First-principles data

Q: What does r²SCAN+rVV10 give for the reaction Hf(NMe2)4 → C8H23HfN4* + H* (by C-H scission; Hf(NMe2)4 = tetrakis(dimethylamido)hafnium) at a full inhibitor layer of bis(dimethylamino)dimethylsilane (bound by SiMe2(NMe2)2 → SiC6H17N2* + ½ H2; 2.0 per nm²) on clean Mo(110) (lateral cell area: 1.54 nm²) (remark: an unconfirmed saddle; the inhibitors move aside, over an unknown barrier)?
A: The reacting C-H distance at the transition state is 1.86 Å, the reacting H-Mo distance at the transition state is 2.15 Å and the reacting C-Mo distance at the transition state is 3.29 Å.

Q: What does PBEsol give for a free-standing 1.26 nm diameter [110] nanowire of Pt in Fm-3m (23 atoms per repeat, 300 K, current along the wire) (remark: not checked against measurements)?
A: The ballistic conductance is 22.8 G₀, the ballistic conductance per cross-sectional area is 1.42 ×10¹⁵ S/m², the ratio to the bulk's ballistic conductance per area is 0.663 and the ratio to the bulk's conductivity (at the same constant relaxation time) is 0.521.